DFT results

Within hybrid DFT (HSE06), Rb$_3$KCu$_2$P$_2$ (Pm, monoclinic) is found to have a calculated band gap of 1.89 eV.

Nb$_3$VAu$_2$ (Pm, monoclinic) was studied in HISS, where its calculated band gap equals 0.00 eV.